Calculated properties

## IrPtCu9Al (Imm2), -4.5% biaxial strain in the (001) plane
LDA results
largest Pt–ligand distance in the first coordination shell: 2.619 Å
strain along the (001) plane normal: 6.596 %

## Ga3InN4 (P-43m)
PBE results
heat of formation: -0.40 eV per atom

## CaSrTa2O6 (P4/mmm, No. 123)
MACE-MPA-0 (machine-learned potential) results
G_VRH: 61.19 GPa
Young's modulus E in the Hill approximation: 165.6 GPa
elastic constant C11: 362.6 GPa
elastic constant C12: 103.0 GPa
elastic constant C13: 99.25 GPa
elastic constant C33: 364.9 GPa

## Ga6AlSb7 (Imm2, No. 44), +0.5% (001) biaxial strain
MACE-MPA-0 (machine-learned potential) results
strain-induced change in total energy: 0.305 meV per atom
half-trace of the in-plane stress tensor (compression negative): 0.325 GPa

## HfTi3Si4 (Pmmm, No. 47)
PBEsol results
V/N: 14.8 Å³ per atom

## LaFeO3 (R-3c, No. 167), AFM, alternating (0001) planes
LDA results
remark: doubtful: it includes the strain energy of another functional's geometry
energy relative to the ferromagnetically initialized state: 72.87 meV per Fe atom

## TiMoS2Se2, free-standing 2D crystal
PBEsol+SOC results
remark: doubtful
DOS at the Fermi level: 0.511 states/eV per atom

## SrSnTi2Se6 (P4/mmm, No. 123)
PBE results
V/N: 25.1 Å³ per atom

## half-Heusler MnNiSb
PBE results
net magnetic moment μ: 1.33 μB/atom
experimental value: saturation moment per atom 1.31 μB (cubic)

## Mo3C2 (Pnma, No. 62)
PBE results
density: 9.157 g/cm³
average nearest-neighbor distance: 2.173 Å
length of lattice vector a: 6.053 Å
b lattice parameter: 2.961 Å
c-axis lattice parameter: 12.62 Å
average first-shell bond length around the Mo site: 2.211 Å

## SrAgAs (P63/mmc), +2.4% uniaxial strain along [1-100]
LDA results
remark: doubtful: differences from other cells or methods may come from unequal k-meshes, smearings or other settings; without LO-TO splitting
top zone-centre optical mode: 186 cm⁻¹

## HfZr2TiSi4 (Pmm2, No. 25), at 8 gigapascals
PET-MAD-S 1.6 (machine-learned potential) results
remark: doubtful: it relaxed to a cell whose proportions differ from the given one's by over 8%
V/N: 16.3 Å³ per atom

## GeSiO4 (P21, No. 4), +1% axial strain in the [100] direction
r2SCAN results
theoretical band gap: 5.17 eV

## α-Bi, -0.75% (0001) biaxial strain
PBEsol results
strain-induced change in total energy: 1.058 meV per atom
half-trace of the in-plane stress tensor (compression negative): -0.569 GPa

## SnSiC2 (P3m1, No. 156)
PBE+D3(BJ) results
harmonic average of the effective mass of holes over crystal directions: 0.465 m_0

## InFeO3 (Pm-3m, No. 221), lattice parameters set to LaFeO3 values
PBEsol results
electronic density of states near the Fermi level (within about 0.2 eV): 0.460 states/eV per atom
spin polarization P close to the Fermi level: -49.18 %
largest atomic spin magnetic moment: 2.458 μ_B

## In6N5P (P3m1, No. 156), -1.6% (0001) biaxial strain
r2SCAN results
electronic density of states near the Fermi level (within about 0.4 eV): 0.060 states/eV per atom
strain-induced change in total energy: 6.507 meV per atom
half-trace of the in-plane stress tensor (compression negative): -3.750 GPa

## CdSiN2 (P-6m2)
PBE+D3(BJ) results
electronic density of states near the Fermi level (within about 0.2 eV): 0.480 states/eV per atom
average Fermi velocity: 3.723 10⁵ m/s

## TiGeO4 (Cmmm, No. 65), lattice parameters set to SnGeO4 values
PBE results
remark: without LO-TO splitting
top zone-centre optical mode: 680 cm⁻¹

## HfNb4N5 (I4/mmm, No. 139), +0.75% axial strain in the [001] direction
PBE results
electronic density of states near the Fermi level (within about 0.2 eV): 0.369 states/eV per atom
strain-induced change in total energy: 0.819 meV per atom
axial stress under uniaxial loading (tensile positive): 3.569 GPa

## CsMnCrF6 (Imma, No. 74)
PBE+U results
length of lattice vector a: 7.542 Å
b lattice parameter: 7.628 Å
c-axis lattice parameter: 10.78 Å

## Ti3Co3Ge2Si (P-6, No. 174), -2% (0001) biaxial strain
SevenNet-0 (machine-learned potential) results
strain-induced change in total energy: 5.963 meV per atom
half-trace of the in-plane stress tensor (compression negative): -3.733 GPa

## In3Ga2AlSb6 (P3m1), P3m1 order with 12% unlike pairs
MACE-MPA-0 (machine-learned potential) results
V/N: 32.9 Å³ per atom

## GaBNP (P-6m2, No. 187), -0.5% (0001) biaxial strain
PBE+D3(BJ) results
length of lattice vector a: 3.185 Å
c-axis lattice parameter: 6.975 Å
density: 3.402 g/cm³
average nearest-neighbor distance: 1.839 Å
min. B–1NN distance: 1.839 Å
largest B–ligand distance in the first coordination shell: 1.839 Å

## PbGeSi4N8 (Pm, No. 6)
GFN1-xTB (tight binding) results
electron band mass: 1.56 m_0

## Hg2ZnTe3 (C2, No. 5), -1% (100) biaxial strain
PBE0@PBE results
theoretical minimum vertical band gap: 1.693 eV

## SnMoSe4 (P2/m), on the lattice of SnMoS4
LDA results
electronic density of states near the Fermi level (within about 0.2 eV): 0.550 states/eV per atom

## SiO2 (C2, No. 5)
PBE results
length of lattice vector a: 7.662 Å
b lattice parameter: 12.05 Å
c-axis lattice parameter: 4.959 Å
density: 1.903 g/cm³
average nearest-neighbor distance: 1.627 Å
angle β between the conventional lattice vectors a and c: 113.7 deg
experimental value: SiO2 (phase not stated): density 2.65 g/cm³ (crystalline)

## CsGeBrI2 (Cm)
GW (G0W0 from PBE) results
theoretical minimum vertical band gap: 1.318 eV

## SnGeSeTe (P4mm, No. 99)
PBEsol results
minimum optical phonon frequency ω_min at the Γ point (imaginary modes negative): 35.58 cm⁻¹

## Ba2CrVO6 (Fm-3m, No. 225)
PBE+U results
V/N: 12.7 Å³ per atom

## Fe3Ni3C2 (C2, No. 5), -4.5% axial strain in the [001] direction
PBEsol results
net magnetic moment μ: 0.78 μB/atom